Simulation summary

1. K₂MgGeO₄ in I4̄, #82: DFT-PBEsol θ_D from the mean sound velocity 371.8 K
2. Li₂CdPbBr₆ in R3, #146: DFT-PBEsol θ_D from the mean sound velocity 155.7 K
3. CoAuSn₂ in P3̄m1, #164: DFT-PBEsol θ_D from the mean sound velocity 263.8 K
4. Na2Li2PtO4 in C2/m: DFT-PBEsol θ_D from the mean sound velocity 396.4 K
5. CaInFeF₆ in P312, #149: DFT-PBEsol θ_D from the mean sound velocity 220.8 K
6. Pb₆S₂SeTe₃ in C2/m, #12: DFT-PBEsol θ_D from the mean sound velocity 199.3 K
7. KScTe2 in R-3m: WC θ_D from the mean sound velocity 220.4 K
8. TiSi₃C₄ in Amm2, #38: GFN1-xTB (tight binding) θ_D from the mean sound velocity 795.7 K
9. BaLa2ZnSe5 in I4/mcm: DFT-PBEsol θ_D from the mean sound velocity 236.9 K
10. Mg2Zn2S3Te in Cmmm: DFT (r2SCAN) θ_D from the mean sound velocity 387.8 K
11. Ba2SiS2Se2 in P21/m: DFT-PBEsol θ_D from the mean sound velocity 218.2 K
12. MgAg₂SiSe₄ in I4̄, #82: HISS θ_D from the mean sound velocity 212.7 K